Computed values

At the DFT-r2SCAN level, an O atom (of a hydroxyl; neighbours In at 2.13 Å (which has 5 O), In at 2.26 Å (6 O), In at 2.56 Å (6 O); H at 0.979 Å; 0.98 Å from the defect) at interstitial H (charge -1; as a hydroxyl; nearest metals In at 2.7 Å, In at 2.7 Å, Ga at 2.9 Å, In at 3.0 Å and In at 3.0 Å) in amorphous oxide of In and Ga in the atomic ratio 1:1 (remark: such values missed their lab check; a learned potential made the glass; metals trap two of the electrons, and in HSE06 such forms are almost never as stable as charge +1) shows a ¹⁷O NMR quadrupolar coupling parameter C_Q of -5.26 MHz and a quadrupolar asymmetry parameter η$_{Q}$ of 0.48.
According to LAK on r2SCAN geometries, an O atom (bonded to 2 In and 1 Ga; 3.77 Å from the defect) at interstitial H (charge -1; as H on metal; nearest metals Ga at 1.7 Å, In at 2.0 Å, In at 2.4 Å, In at 3.2 Å and Ga at 3.4 Å) in reduced-density amorphous InGaZnO$_{4}$ (ρ = 4.75 g cm⁻³) (remark: such values missed their lab check; a learned potential made the glass; usually not the lowest form at this charge) has a ¹⁷O NMR quadrupolar coupling parameter C_Q of 5.34 MHz.
According to HSE06 on r2SCAN geometries, an O atom (bonded to 3 Ga at 1.86 to 1.94 Å) in amorphous Ga2O3 (defect-free, quenched sample 1) (remark: such values missed their lab check; a learned potential made the glass) has a ¹⁷O NMR quadrupolar coupling parameter C_Q of 6.30 MHz.
According to LAK on r2SCAN geometries, an O atom (bonded to 2 In, 1 Ga and 1 Zn; 3.95 Å from the defect) at interstitial H (charge -1; as a hydroxyl; nearest metals Zn at 2.4 Å, Ga at 2.9 Å, In at 2.9 Å, In at 2.9 Å and In at 3.0 Å) in amorphous indium gallium zinc oxide with an atomic ratio of In:Ga:Zn = 2:1:1 (remark: such values missed their lab check; a learned potential made the glass; it may ionize in a larger cell; metals trap two of the electrons, and in HSE06 such forms are almost never as stable as charge +1; the sign means little, as η is near 1) has a ¹⁷O NMR quadrupolar coupling parameter C_Q of -1.83 MHz.
According to HSE06 on r2SCAN geometries, an O atom (neighbours Zn at 1.84 Å (which has 3 O), Zn at 1.89 Å (4 O), Zn at 1.94 Å (4 O); 2.89 Å from the defect) at an O vacancy (charge 0; the missing O was bonded to 1 Ga and 2 Zn; nearest metals Ga at 1.6 Å, Zn at 1.7 Å, Zn at 2.4 Å, Zn at 2.8 Å and Zn at 2.8 Å) in amorphous oxide of Ga and Zn in the atomic ratio 1:5 (remark: such values missed their lab check; a learned potential made the glass) has a ¹⁷O NMR quadrupolar coupling parameter C_Q of 4.26 MHz and a quadrupolar asymmetry parameter η$_{Q}$ of 0.36.
According to DFT-r2SCAN, an O atom (bonded to 2 In and 2 Zn; 1.88 Å from the defect) at interstitial H (charge +1; as a hydroxyl; nearest metals Zn at 2.4 Å, Ga at 2.5 Å, Zn at 2.7 Å, Zn at 2.7 Å and Zn at 2.7 Å) in amorphous In-Ga-Zn oxide (In:Ga:Zn = 1:1:4) (remark: such values missed their lab check; a learned potential made the glass; includes a lasting rearrangement of the glass) has a ¹⁷O NMR quadrupolar coupling parameter C_Q of 3.11 MHz and a quadrupolar asymmetry parameter η$_{Q}$ of 0.24.
At the HSE06 on r2SCAN geometries level, an O atom (bonded to 4 In; 3.66 Å from the defect) at interstitial H (charge -1; as a hydroxyl; nearest metals Zn at 2.0 Å, In at 2.4 Å, In at 2.7 Å, In at 2.7 Å and In at 3.0 Å) in amorphous oxide of In and Zn in the atomic ratio 1:1 (remark: such values missed their lab check; a learned potential made the glass; metals trap two of the electrons, and in HSE06 such forms are almost never as stable as charge +1) shows a ¹⁷O NMR quadrupolar coupling parameter C_Q of 2.64 MHz.
According to LAK on r2SCAN geometries, an O atom (bonded to 1 In, 1 Ga and 1 Zn; 3.20 Å from the defect) at interstitial H (charge -1; as a hydroxyl; nearest metals Ga at 2.4 Å, Ga at 2.4 Å, In at 2.6 Å, In at 2.6 Å and Ga at 3.0 Å) in amorphous indium gallium zinc oxide with an atomic ratio of In:Ga:Zn = 1:3:2 (remark: such values missed their lab check; a learned potential made the glass; it may ionize in a larger cell; metals trap two of the electrons, and in HSE06 such forms are almost never as stable as charge +1) has a ¹⁷O NMR quadrupolar coupling parameter C_Q of 4.66 MHz.
At the HSE06 on r2SCAN geometries level, an O atom (bonded to 1 Ga and 3 Zn; 3.54 Å from the defect) at an O vacancy (charge +2; the missing O was bonded to 2 In and 2 Zn; nearest metals In at 2.2 Å, Zn at 2.2 Å, Zn at 2.2 Å, In at 2.3 Å and Zn at 3.6 Å) in amorphous indium gallium zinc oxide with an atomic ratio of In:Ga:Zn = 5:1:6 (remark: such values missed their lab check; a learned potential made the glass; includes a lasting rearrangement of the glass) shows a ¹⁷O NMR quadrupolar coupling parameter C_Q of -2.97 MHz.
According to r2SCAN with semicore states, an O atom (bonded to 1 Ga and 3 Zn at 1.87 to 2.08 Å) in amorphous In-Ga-Zn oxide (In:Ga:Zn = 1:3:6) (defect-free, quenched sample 2) (remark: such values missed their lab check; a learned potential made the glass) has a ¹⁷O NMR quadrupolar coupling parameter C_Q of 2.06 MHz.
According to LAK on r2SCAN geometries, an O atom (of a hydroxyl; neighbours Ga at 2.05 Å (which has 5 O), In at 2.15 Å (3 O); H at 0.969 Å; 0.97 Å from the defect) at interstitial H (charge -1; as a hydroxyl; nearest metals Ga at 2.4 Å, In at 2.5 Å, Ga at 3.0 Å, In at 3.3 Å and Ga at 3.3 Å) in amorphous indium gallium zinc oxide with an atomic ratio of In:Ga:Zn = 1:2:1 (remark: such values missed their lab check; a learned potential made the glass; metals trap two of the electrons, and in HSE06 such forms are almost never as stable as charge +1; includes a lasting rearrangement of the glass) has a ¹⁷O NMR quadrupolar coupling parameter C_Q of -6.74 MHz and a quadrupolar asymmetry parameter η$_{Q}$ of 0.60.
According to HSE06 on r2SCAN geometries, an O atom (bonded to 4 Zn; 3.37 Å from the defect) at an O vacancy (charge +2; the missing O was bonded to 4 Zn; nearest metals Zn at 1.9 Å, Zn at 2.0 Å, Zn at 2.1 Å, Zn at 2.5 Å and Zn at 2.9 Å) in amorphous In-Zn oxide (In:Zn = 1:5) (remark: such values missed their lab check; a learned potential made the glass) has a ¹⁷O NMR quadrupolar coupling parameter C_Q of 2.87 MHz.
According to r2SCAN with semicore states, an O atom (bonded to 1 In, 1 Ga and 2 Zn at 1.94 to 2.14 Å) in amorphous indium gallium zinc oxide with an atomic ratio of In:Ga:Zn = 1:1:2 (defect-free, melt-quenched sample 5) (remark: such values missed their lab check; a learned potential made the glass) has a ¹⁷O NMR quadrupolar coupling parameter C_Q of 2.85 MHz.
At the LAK on r2SCAN geometries level, an O atom (bonded to 2 In and 1 Ga; to 3 In and 1 Ga without the defect; 2.38 Å from the defect) at interstitial H (charge -1; as a hydroxyl; nearest metals Ga at 2.4 Å, Ga at 2.5 Å, In at 2.7 Å, Ga at 2.8 Å and In at 3.0 Å) in amorphous oxide of In and Ga in the atomic ratio 3:1 (remark: such values missed their lab check; a learned potential made the glass; it may ionize in a larger cell; metals trap two of the electrons, and in HSE06 such forms are almost never as stable as charge +1; includes a lasting rearrangement of the glass; the sign means little, as η is near 1) shows a ¹⁷O NMR quadrupolar coupling parameter C_Q of -2.61 MHz.
At the DFT-r2SCAN level, an O atom (bonded to 2 In and 2 Ga; 3.27 Å from the defect) at an O vacancy (charge 0; the missing O was bonded to 2 In and 2 Ga; nearest metals Ga at 1.5 Å, Ga at 1.7 Å, In at 2.3 Å, In at 2.4 Å and Ga at 3.4 Å) in amorphous indium gallium zinc oxide with an atomic ratio of In:Ga:Zn = 4:1:1 (remark: such values missed their lab check; a learned potential made the glass; the structure isn't a minimum in HSE06) shows a ¹⁷O NMR quadrupolar coupling parameter C_Q of 4.43 MHz and a quadrupolar asymmetry parameter η$_{Q}$ of 0.33.
According to LAK on r2SCAN geometries, an O atom (bonded to 1 In, 1 Ga and 1 Zn at 1.80 to 2.12 Å) in amorphous indium gallium zinc oxide with an atomic ratio of In:Ga:Zn = 3:1:1 (defect-free, melt-quenched sample 3) (remark: such values missed their lab check; a learned potential made the glass) has a ¹⁷O NMR quadrupolar coupling parameter C_Q of 3.96 MHz.